Simulation summary

* MeCHO adsorbed on α-cristobalite SiO2(101) with 2.4 OSiMe3 and 2.4 OH per nm², coverage 0.61 per nm², intact: r2SCAN+rVV10 (remark: distant slab atoms move, so it may depend on the cell's size; one of several forms of this termination; at best metastable, as a reacted form is lower in r2SCAN+rVV10) surface deformation energy 0.22 eV, deformation energy of the adsorbate 0.02 eV, adsorbate-slab interaction energy, excluding deformation energies -0.93 eV, nonlocal dispersion contribution to the adsorption energy -0.29 eV
* reaction Co(CH3CH(CH2)NC(CH3)NCH(CH3)CH3)(iPr-amd)* → Co(iPr-amd)* + CH3CH(CH2)NC(CH3)NCH(CH3)CH3* on Al/Co-terminated CoAl(110), iPr-amd: N,N'-diisopropylacetamidinate: r2SCAN+rVV10//rev-vdW-DF2 (remark: this method puts whole depositions too far uphill; the energy of spin polarization is rev-vdW-DF2's; the program warned about an electronic state; the slab's lower magnetic state isn't used) ΔE of reaction with adsorbates at infinite separation -1.24 eV